Simulation summary

| crystal | symmetry | system | theory | remark | result |
|---|---|---|---|---|---|
| Zr2GaN | P63/mmc | - | GGA-PBEsol | - | E_form -1.28 eV per atom |
| Na2BaSi2O6 | P21 | - | DD-r²SCANH with spin-orbit coupling | - | smallest vertical gap relative to the band gap Eg, both from DD-r2SCANH 0.00 eV |
| Nb3B4 | Immm | - | r²SCAN | - | magnetic moment 0.00 Bohr magnetons per atom |
| Sc3GeN2 | P63/mmc | - | r²SCAN+rVV10 | - | mean atomic volume 13.9 A^3/atom |
| LBGO (LaGeBO5) | P31 | - | HSE | - | computed band gap 6.07 eV |
| dibismuth tritelluride (Bi2Te3) | Pnma | - | HSE06+D3 | - | magnetic moment 0.00 Bohr magnetons per atom |
| Cs8CuAu8I16Br7 | P1 | - | r²SCAN+rVV10 | - | crystal density 5.74 g/cm³; ΔE vs. competing phases 45 meV per atom; E_coh 2.71 eV per atom |
| Al7VSi8O28 | P1 | (1 0 -1) surface | r²SCAN | may be polar | surface energy per unit area 1.11 J/m² |
| HfTiCu | P4/nmm | - | r²SCAN | - | mean atomic volume 16.8 A^3/atom |
| NaBi2FeO6 | R3 | - | r²SCAN+U | - | mean atomic volume 13.5 A^3/atom |
| SrAg2BiSb | P4/nmm | - | r²SCAN+rVV10 | - | mean atomic volume 26.8 A^3/atom |
| orthorhombic lanthanum iron oxide | Pnma | - | r²SCAN+U | - | computed Eg (direct) 2.69 eV |